Computed values

crystal & symmetry & system & functional & result & experiment \\
\hline
Co2PtNiSi4 & Pm & Al_Si (site 1 of 4), 25% Al & r²SCAN & lattice constant a 5.278 Å; lattice constant b 3.180 Å; lattice constant c 6.062 Å; mean distance from the doped site to its 8 nearest neighbours 2.492 Å; change in volume per atom 1.742 % & - \\
Ba2HfPbO6 & P4/mmm & Ni_Pb, 1 in 4 & PBEsol & lattice constant a 5.868 Å; lattice constant c 4.184 Å; mean distance from the doped site to its 6 nearest neighbours 1.955 Å; change in volume per atom -3.696 % & - \\
In7P5As2 & P1 & - & PBEsol & lattice constant a 5.937 Å; lattice constant b 7.272 Å; lattice constant c 9.387 Å & - \\
β-quartz SiO2 & - & - & PBEsol & lattice constant a 5.107 Å; lattice constant c 5.588 Å; density 2.372 g/cm³; mean distance to the nearest neighbour 1.625 Å; mean distance from Si to its 4 nearest neighbours 1.625 Å & a = 5, c = 5.5 Å (β-quartz), density 2.53 g/cm³ (β-quartz, high-temperature form) \\